DFT results

| Formula | Case | Method | Remark | Result |
|---|---|---|---|---|
| Pt(111) clean surface | reaction Me* → CH2* + H* (ligand's decomposition on a metal; following CH4 → Me* + H), A = 1.07 nm² per surface cell | r²SCAN+rVV10 | its electronic state is in doubt | C-H distance at the transition state (a bond that the reaction breaks) 1.53 Å; lower bound on the transition state's imaginary frequency 752 cm-1 |
| H-covered GaN(000-1) | reaction Zn(C2H5)2(g) + H* → ZnC2H5* + C2H6(g) (exchange with a surface group; the molecule's C atom bonds to the surface group's H atom, and the rest of the molecule stays on the surface) at a surface N atom, H on three top atoms in four, 1.05 nm² cell | r²SCAN+rVV10 | - | C-H distance at the transition state (a bond that the reaction forms) 1.37 Å; Zn-C distance at the transition state (a bond that the reaction breaks) 2.29 Å; N-H distance at the transition state (a bond that the reaction breaks) 1.39 Å; lower bound on the transition state's imaginary frequency 1273 cm-1 |
| W(110) clean surface | reaction Et* → CH2=CH2* + H* (ligand's decomposition on a metal; following C2H6 → Et* + H), A = 1.13 nm² per surface cell | r²SCAN+rVV10 | - | C-H distance at the transition state (a bond that the reaction breaks) 1.52 Å; lower bound on the transition state's imaginary frequency 1009 cm-1 |